DFT results

1. Zn3MgHg2S6 [Cm, no. 8]: r2SCAN V/N 22 Å³ per atom
2. TaS2H [R3m, no. 160]: rev-vdW-DF2 bulk modulus K 58 GPa
3. Zr2C [P-3m1, no. 164]: r²SCAN+SOC (remark: doubtful) average v_F 3.264 10⁵ m/s
4. Pb2Sr2Ge2Sb3As [Cm, no. 8]: B3LYP (remark: doubtful) calculated bandgap 0.8 eV